Calculated properties

Formula	Case	Theory	Remark	Dissociation energy at 0 K [eV]
gas-phase dissociation Ga(NEtMe)2⁺ → Ga(NEtMe) + NEtMe⁺ (rearranged)	-	ωB97M-V//ωB97X-D3(BJ)	not checked against measurements	0.33
gas-phase dissociation BMe2(NH3)⁻ (in loosely held pieces) → BMe(NH3) + CH3⁻	-	ωB97M-V//ωB97X-D3(BJ)	not checked against measurements; the ion is at best metastable; a dipole-bound anion wouldn't show in this basis	3.13
gas-phase reaction AlH(SH)⁻ → Al(SH) + H⁻	-	ωB97M-V//ωB97X-D3(BJ)	not checked against measurements	2.45
dissociation of gas-phase SiHFBrI⁺ into SiHBrI⁺ and F	-	ωB97M-V//ωB97X-D3(BJ)	not checked against measurements	4.00
the gas-phase dissociation WCl5(NCMe)⁺ → WCl5⁺ + MeCN	NCMe: acetonitrile	ωB97M-V//ωB97X-D3(BJ)	not checked against measurements; far from the other functionals	1.61
the gas-phase dissociation Ir(C2H4)(CO)⁺ → Ir(C2H4)⁺ + CO	-	ωB97M-V//ωB97X-D3(BJ)	not checked against measurements	1.94
gas-phase dissociation Zn(CH2Ph)Cl⁻ → ZnCl⁻ + CH2Ph	-	ωB97M-V//ωB97X-D3(BJ)	not checked against measurements	1.01
gas-phase dissociation MoCl3(NCMe)2⁻ (in loosely held pieces) → MoCl2(NCMe)2 + Cl⁻	NCMe: acetonitrile	ωB97M-V//ωB97X-D3(BJ)	not checked against measurements	1.62
dissociation of gas-phase SO2F2⁺ into SO2F⁺ and F	-	ωB97M-V//ωB97X-D3(BJ)	not checked against measurements	2.28
gas-phase dissociation GeCl2(PH3)⁻ (in loosely held pieces) → GeCl(PH3)⁻ (as loosely held pieces) + Cl	-	ωB97M-V//ωB97X-D3(BJ)	not checked against measurements; a ground state's spin is unsure	4.26
gas-phase dissociation MgH(iPr)⁺ → Mg(iPr) + H⁺	-	ωB97M-V//ωB97X-D3(BJ)	not checked against measurements	8.86
dissociation of gas-phase InHI2⁺ into InHI⁺ and I	-	ωB97M-V//ωB97X-D3(BJ)	not checked against measurements	0.70
the gas-phase dissociation Hf(NMe2)2(OH)⁺ → Hf(NMe2)(OH) + NMe2⁺	-	ωB97M-V//ωB97X-D3(BJ)	not checked against measurements; a ground state's spin is unsure; the ion is taken intact, though it has a lower isomer	6.90
gas-phase dissociation TeHPh⁺ → TeH⁺ + Ph	-	ωB97M-V//ωB97X-D3(BJ)	not checked against measurements	3.82
B(SiH3)Cl2⁺ → Cl⁺ + B(SiH3)Cl in the gas phase	-	ωB97M-V//ωB97X-D3(BJ)	not checked against measurements	8.41
gas-phase dissociation TiCp(NH2)3⁻ → TiCp(NH2)2 + NH2⁻	-	ωB97M-V//ωB97X-D3(BJ)	not checked against measurements	2.79